## corundum (Al₂O₃), substitutional F on the O site neighboring substitutional Zr on the Al site, charge state -2
r²SCAN results
Bader charge of O (mean over 2 atoms 2.7 Å from the defect's centre): -1.67 e
Bader charge of Al (one atom 2.7 Å from the defect's centre): 2.52 e
Bader charge of O (mean over 2 atoms 3.1 Å from the defect's centre, the lower in value of 2 sorts there): -1.69 e
Bader charge of O (one atom 3.1 Å from the defect's centre, the higher in value of 2 sorts there): -1.60 e
Bader charge of O (one atom 3.2 Å from the defect's centre): -1.70 e
Bader charge of O (one atom 3.4 Å from the defect's centre): -1.64 e

## bare AlN(10-10), O atom (in C12H10Co2O6; bonded to C, and to Al of the surface; O-C 1.28 Å, O-surface Al 1.88 Å; one of 3 alike) of reacted dicobalt hexacarbonyl tert-butylacetylene (rearranged), coverage 0.59 per nm²
r2SCAN on r2SCAN+rVV10 geometries results
remark: other products may be lower
Bader charge of O (ground state): -1.34 e
Bader charge of O (with the core hole, counting its charge): -0.80 e
adsorbate's gain of Bader electrons with the core hole (which overstates the charge transfer): 0.34
range of the initial-state O 1s shifts over the like atoms (highest less lowest): 0.21 eV

## m-ZrO₂, substitutional Ti on the Zr site neighboring interstitial F, charge -1, atom: O with 3 Zr at 2.10 to 2.20 Å and 1 Ti at 2.56 Å, 2.6 Å from the defect
r²SCAN results
Bader charge of O (ground state): -1.32 e
change in the Bader charge of O (from the perfect crystal): 0.04 e

## α-cristobalite SiO₂(101) with 4.9 Q³ silanols/nm², surface O atom (bonded to Si, and to Y of the adsorbate; 0.2 Å below the adsorbate-free surface's top heavy atom) beside the adsorbed product of the step O-Y(MeCp)2* + O3 → O-Y(MeCp)(MeCpO3)* (earlier: Y(MeCp)3 binds at O-H and loses MeCp as MeCpH), adsorbed at an areal density of 0.61/nm²
r2SCAN on r2SCAN+rVV10 geometries results
remark: the product may have lower forms
Bader charge of O (ground state): -1.55 e
Bader charge of O (with the core hole, counting its charge): -0.87 e

## (NH₂ + H)/Si(100)-(2×1) (one pair per dimer, all NH₂ on one side of the row), O atom (bonded to 2 Si of the surface; O-surface Si 1.63 to 1.71 Å) of reacted RuO4 (split into ORu (on Si) and 3 × O (on Si)), adsorbed at an areal density of 0.85/nm²
r2SCAN on r2SCAN+rVV10 geometries results
remark: other products may be lower
Bader charge of O (ground state): -1.61 e
Bader charge of O (with the core hole, counting its charge): -0.96 e
adsorbate's gain of Bader electrons with the core hole (which overstates the charge transfer): 0.32

## hydroxylated anatase TiO₂(001) at a terminal OH coverage of 4.7 nm⁻², surface O atom (bonded to H and Ti, and to Mg of the adsorbate; donating an H bond to O; 0.3 Å below the adsorbate-free surface's top heavy atom; one of 2 alike) beside the adsorbed product of the step O-H* + MgCp2 → O-Mg(C5H5)* + CpH, adsorbed at an areal density of 0.78/nm²
r2SCAN on r2SCAN+rVV10 geometries results
remark: the real surface's full reconstruction is left out; the product may have lower forms
Bader charge of O (ground state): -1.32 e
Bader charge of O (with the core hole, counting its charge): -0.82 e
range of the initial-state O 1s shifts over the like atoms (highest less lowest): 0.28 eV

## clean (111)-oriented Cu₂O surface, surface O atom (bonded to 3 Cu, and to Al of the adsorbate; 0.4 Å below the adsorbate-free surface's top heavy atom) beside reacted AlMe2Cl (split into CH3AlCl (on Cu and O) and CH3O (with O from the slab, with no bond to the surface)), adsorbed at an areal density of 0.81/nm²
r2SCAN on r2SCAN+rVV10 geometries results
remark: another termination may be more stable; the surface is metastable, as it has a lower form; other products may be lower
Bader charge of O (ground state): -1.34 e
Bader charge of O (with the core hole, counting its charge): -0.86 e

## Pt(111), with a quarter layer of O in fcc hollows (2×2), O atom (in CO; bonded to C) of the adsorbed product of the step Ru(dmbd)(CO)3 → Ru(dmbd)(CO)2* + CO* (dmbd = 2,3-dimethylbutadiene), coverage 0.94 per nm²
r2SCAN on r2SCAN+rVV10 geometries results
remark: the program warned about the relaxation's electronic state; the product may have lower forms
Bader charge of O (ground state): -1.11 e
Bader charge of O (with the core hole, counting its charge): -0.70 e
adsorbate's gain of Bader electrons with the core hole (which overstates the charge transfer): 0.95

## added oxygen atom in amorphous VN, begun with parallel moments, in one cell, at the highest saddle of the easiest endless path, with nearby atoms V 1.85, V 1.94, V 1.98, V 2.13, V 2.17 Å away
PBEsol results
remark: a learned potential made the glass
Bader charge of O: -1.14 e
rough partial volume of O: 8.4 Å³
change in the cell's magnetic moment on adding O: 0.02 μB
largest displacement of a host atom (one of N): 0.41 Å

## cubic Sc₂O₃, substitutional N on the O site neighboring interstitial H, charge 0, atom: O with 4 Sc at 2.06 to 2.19 Å, 2.7 Å from the defect
r²SCAN results
Bader charge of O (ground state): -1.39 e
change in the Bader charge of O (from the perfect crystal): -0.01 e

## hydroxylated β-Ga₂O₃(010) surface with 5.8 terminal and 5.8 bridging OH groups per nm², surface O atom (bonded to H and Ga, and to Ti of the adsorbate; 0.4 Å below the adsorbate-free surface's top heavy atom; one of 2 alike) beside the adsorbed product of the step O-H* + Ti(OiPr)4 → O-Ti(OiPr)3* + iPrOH, adsorbed at an areal density of 0.73/nm²
r2SCAN on r2SCAN+rVV10 geometries results
remark: the product may have lower forms
Bader charge of O (ground state): -1.28 e
Bader charge of O (with the core hole, counting its charge): -0.99 e

## V₂AlC (space group P6₃/mmc), O trapped at a vacancy of V, O coordinated by 3 Al and 1 V
r²SCAN results
Bader charge of O: -1.76 e
Bader volume of O: 12.8 Å³

## alpha-SnO (space group P4/nmm), substitutional Y on the Sn site neighboring substitutional Y on the Sn site, charge +2, atom: O with 2 Y at 2.12 to 2.19 Å, 1 Sn at 2.20 Å and 1 O at 2.70 Å, part of the defect
r²SCAN results
Bader charge of O (ground state): -1.41 e
change in the Bader charge of O (from the perfect crystal): -0.09 e

## OH-terminated amorphous InGaZnO₄ (6.9 OH nm⁻²), surface O atom (bonded to H and Ga, and to W of the adsorbate; donating an H bond to O; 1.4 Å below the adsorbate-free surface's top heavy atom) beside the adsorbed product of the step O-W(NtBu)2(NMe2)* + H2O → O-W(NtBu)2(OH)* + HNMe2 (earlier: W(NtBu)2(NMe2)2 binds at O-H and loses NMe2 as HNMe2), adsorbed at an areal density of 0.86/nm²
r2SCAN on r2SCAN+rVV10 geometries results
remark: one small patch, and a learned potential made the glass; the surface is metastable, as it has a lower form; the product may have lower forms
Bader charge of O (ground state): -1.31 e
Bader charge of O (with the core hole, counting its charge): -0.85 e

## bare Cu(111), O atom (in C11H10Co2O5; bonded to C; O-C 1.14 Å) of the adsorbed product of the step CCTBA → CO* + C11H10Co2O5* (CCTBA dissociates at its Co-C bond), coverage 1.14 per nm²
r2SCAN on r2SCAN+rVV10 geometries results
remark: the product may have lower forms
Bader charge of O (ground state): -1.13 e

## adsorbate-free Mo (110) facet, O atom (bonded to C and Hf) of intact adsorbed Hf(OtBu)4, adsorbed at an areal density of 0.65/nm²
r2SCAN on r2SCAN+rVV10 geometries results
Bader charge of O (ground state): -1.23 e
Bader charge of O (with the core hole, counting its charge): -0.73 e
adsorbate's gain of Bader electrons with the core hole (which overstates the charge transfer): 0.70

## hydroxylated hexagonal La2O3(0001), with 10.0 OH per nm², surface O atom (bonded to 3 La, and to Hf of the adsorbate; 0.3 Å below the adsorbate-free surface's top heavy atom) beside the adsorbed product of the step O-Hf(NEtMe)3* + H2O → O-Hf(NEtMe)2(OH)* + HNEtMe (earlier: Hf(NEtMe)4 binds at O-H and loses NEtMe as HNEtMe), coverage 0.83 per nm²
r2SCAN on r2SCAN+rVV10 geometries results
remark: one of several forms of this termination; the surface is metastable, as it has a lower form; the product may have lower forms; a little less sure, as it converged slowly
Bader charge of O (with the core hole, counting its charge): -0.81 e

## ordered Hf₀.₅Zr₀.₅O₂ (space group Pc), substitutional Si on the Hf site neighboring substitutional Sr on the Hf site, polar orthorhombic phase, Hf and Zr in alternate (001) planes, charge -2, atom: O with 1 Si at 1.66 Å, 1 Zr at 2.16 Å and 1 Sr at 2.46 Å, 1.7 Å from the defect
r²SCAN results
Bader charge of O (ground state): -1.52 e
change in the Bader charge of O (from the perfect crystal): -0.20 e

## Si₀.₅Ge₀.₅(100)-(2×1):Cl with one Cl per dimer atom, O atom (bonded to O, and to Si of the surface; O-O 1.51 Å, O-surface Si 1.66 Å) of intact adsorbed O2, adsorbed at an areal density of 0.82/nm²
r2SCAN on r2SCAN+rVV10 geometries results
remark: one random arrangement of the alloy; at best metastable, as a reacted form is lower; a bond of the surface opens
Bader charge of O (ground state): -0.88 e

## hydroxylated monoclinic HfO₂ (001) facet with 7.6 μ-OH groups per nm², O atom (bonded to Mo; accepting an H bond from O) of intact adsorbed MoO2Cl2, adsorbed at an areal density of 0.95/nm²
r2SCAN on r2SCAN+rVV10 geometries results
Bader charge of O (ground state): -0.77 e
Bader charge of O (with the core hole, counting its charge): -0.51 e
adsorbate's gain of Bader electrons with the core hole (which overstates the charge transfer): 0.31

## cubic Y2O3 (space group Ia-3), N on O's site next to Si on Y's site, charge 0, on the Y site with 6 O at 2.25 to 2.33 Å
r²SCAN results
Bader charge of O (mean over 2 atoms 3.6 Å from the defect's centre): -1.46 e
Bader charge of Y (one atom 3.7 Å from the defect's centre): 2.19 e
Bader charge of O (one atom 3.8 Å from the defect's centre): -1.47 e
Bader charge of O (one atom 3.9 Å from the defect's centre): -1.46 e
Bader charge of Y (one atom 4.9 Å from the defect's centre): 2.19 e
Bader charge of O (one atom 5.0 Å from the defect's centre): -1.45 e

## hydroxylated (0001) surface of wurtzite ZnO with 5.6 bridging OH groups per nm², surface O atom (bonded to H and Zn, and to Zr of the adsorbate; donating an H bond to O; 0.6 Å above the adsorbate-free surface's top heavy atom) beside the adsorbed product of the step O-H* + ZrCp(NMe2)3 → O-Zr(C5H5)(NMe2)2* + HNMe2, adsorbed at an areal density of 0.92/nm²
r2SCAN on r2SCAN+rVV10 geometries results
remark: the slab has an unscreened polarization field; the product may have lower forms
Bader charge of O (ground state): -1.35 e
Bader charge of O (with the core hole, counting its charge): -0.83 e

## ZrSiO₄ (space group I4₁/amd), substitutional La on the Zr site neighboring an O vacancy, charge state -1
r²SCAN results
remark: the vacancy's electrons may be shared out unevenly
Bader charge of O (mean over 4 atoms 3.3 Å from the defect's centre): -1.49 e
Bader charge of O (mean over 3 atoms 3.4 Å from the defect's centre): -1.48 e

## orthorhombic Hf₀.₅Zr₀.₅O₂ sandwiched between two TiN(111) electrodes with 5.6 extra O/nm², O atom (bonded to 2 Hf at 2.01 to 2.63 Å, 1 Zr at 2.13 Å and 1 La at 2.26 Å; bonded to the added La; 4.0 Å into the orthorhombic Hf0.5Zr0.5O2 from the electrode's outer plane that the polarization points away from) at La on Zr's site (2.9 Å into the orthorhombic Hf0.5Zr0.5O2 from the electrode's outer plane that the polarization points away from) in a stack
r²SCAN results
remark: one small model of the interface; the oxide has a head-to-head domain wall
Bader charge of O (ground state): -1.34 e
gain of electrons on the atom with a core hole (in the bands within about 1 eV of the Fermi level): 0.00